formula & case & functional & remark & I$_{IR}$ per cell (E ⊥ surface) [km/mol] \\
\hline
Si(001)(2×1)-H & band of the rock of BH2 bonded to two Ge (one mode per cell) at the reacting site after the step BH3(g) + H* → BH2* + H2(g) (at a surface Ge atom next to Ge), 2.4 nm² cell & rev-vdW-DF2 & not checked against measurements; the product may have lower forms & 0.0 \\